Computed values

At the r²SCAN+rVV10 on rescaled r²SCAN geometries level, O trapped at a vacancy of C in ZrC (space group Fm-3m) (O next to 6 Zr) (remark: not checked against measurements) shows an Eb of interstitial O to the vacancy (no ZPE, Eb > 0 for attraction) of 4.66 eV and a trapping energy of interstitial oxygen at the vacancy (positive if trapping is favourable, including r2SCAN zero-point energy) of 4.66 eV. At the r²SCAN+rVV10//rev-vdW-DF2 level, the reaction AlH2(CH3)* → AlH(CH3)* + H* on Al/Ru-terminated RuAl(110) (remark: the same calculation in rev-vdW-DF2 missed its lab check; the slab's lower magnetic state isn't used) shows a saddle-point energy with respect to the gaseous reactant of -4.39 eV.